{"compound": "O3W", "space_group": "Pm-3m, #221", "system": "Re_{W}, 11.1% Re doping", "method": "LAK", "remark": "doubtful: the cells may differ in a second way, such as a distortion that only some of them made, so their differences needn't come from the stated change", "calculated max. energy gap near EF [eV]": 0.979, "expt.": "undoped O3W (phase not stated): band gap 2.6 eV (direct)"}
{"compound": "geikielite (MgO3Ti)", "space_group": "R-3, #148", "method": "HISS", "calculated max. energy gap near EF [eV]": 6.227, "calculated occupied-unoccupied gap [eV]": 6.227, "expt.": "band gap 3.7 eV (298 K)"}
{"compound": "ordered Sn0.4Ge0.6S0.2Te0.8", "space_group": "Cm, #8", "method": "sX-LDA", "calculated max. energy gap near EF [eV]": 0.620, "calculated occupied-unoccupied gap [eV]": 0.620}
{"compound": "SrP4", "space_group": "P21/c", "method": "HSE06 hybrid DFT", "calculated max. energy gap near EF [eV]": 0.894, "calculated occupied-unoccupied gap [eV]": 0.894}
{"compound": "scheelite CaO4W", "system": "Cd_{Ca}, 1 of 8 replaced", "method": "DFT (PBEsol)", "calculated max. energy gap near EF [eV]": 3.669, "calculated occupied-unoccupied gap [eV]": 3.669}
{"compound": "Zn2SSe", "space_group": "Pm", "method": "MS0", "calculated max. energy gap near EF [eV]": 2.130, "calculated occupied-unoccupied gap [eV]": 2.130}
{"compound": "PbTi2O5", "space_group": "Pmmn", "method": "HLE16", "calculated max. energy gap near EF [eV]": 2.728, "calculated occupied-unoccupied gap [eV]": 2.728}
{"compound": "Cu2S2SiTe2Zn", "space_group": "C2, #5", "system": "Se_{Te}, 1 of 8 replaced", "method": "evGW@r2SCAN", "calculated max. energy gap near EF [eV]": 1.521, "calculated occupied-unoccupied gap [eV]": 1.521}